Simulation summary

When an In atom (with a share of the trapped electrons; neighbours O at 2.10, 2.19 and 2.23 Å; nearest metal Zn at 2.65 Å; 2.6 Å from the defect) at interstitial H (charge -1; as a hydroxyl; nearest metals Ga at 2.4 Å, In at 2.6 Å, In at 2.6 Å, Zn at 3.0 Å and Ga at 3.2 Å) in InGaZnO4 quenched into the amorphous state at 270 K ps⁻¹ is calculated with DFT-r2SCAN (remark: such values missed their lab check, which had only other elements; a learned potential made the glass; it may ionize in a larger cell; metals trap two of the electrons, and in HSE06 such forms are almost never as stable as charge +1; includes a lasting rearrangement of the glass), the ¹¹⁵In quadrupolar coupling constant C_Q is 292 MHz and the quadrupolar asymmetry parameter ηQ is 0.68.